| Crystal | Space group | System | Theory | Remark | Result |
|---|---|---|---|---|---|
| hexagonal K3Bi (0001) | P63/mmc | thickness t = 10.9 Å | MS1 | - | ionisation energy 2.4 eV |
| Pb3Sn2SeTe4 | Cm | arsenic substituting for tellurium (site 2 of 4), substituted fraction x = 1/12 | DFT-HSE06 | - | calculated widest gap in the density of states around E_F 0.455 eV; calculated gap between the highest occupied and lowest unoccupied levels 0.000 eV |
| Ta4GaB | P4/mcc | - | DFT-PBEsol | - | C33 385.3 GPa; C44 166.0 GPa; VRH Poisson's ratio 0.240; polycrystalline longitudinal sound velocity 5.268 km s⁻¹; speed of sound (shear waves, polycrystal) 3.082 km s⁻¹; θ_D^el 413.2 K |
| VPd2Au (11-20) | R3m | thickness t = 8.3 Å | DFT-HSE06 | doubtful: it includes the strain energy of another functional's geometry | surface formation energy 1.4 J/m^2 |
| Au12CuIn3 | P4/mmm | gallium substituting for indium (site 1 of 2), substituted fraction x = 1/6 | r²SCAN+SOC | - | DOS within ~0.4 eV of E_F 0.319 states/eV per atom |
| ScAgSe2 (100) | P212121 | thickness t = 4.0 Å | DFT-HSE06 | - | calculated minimum direct band gap 2.945 eV |
| Ca2CuAgTe2F2 | P-4m2 | - | DFT-r2SCAN | - | density 5.675 g cm⁻³; average distance from each atom to its closest neighbor 2.591 Å; mean interatomic distance between copper and its 8 nearest neighbouring atoms 2.846 Å; mean interatomic distance between silver and its 8 nearest neighbouring atoms 2.846 Å |
| TiRuIr2O8 | Imm2 | - | DFT-r2SCAN | - | cell volume per atom 11 Å3/atom |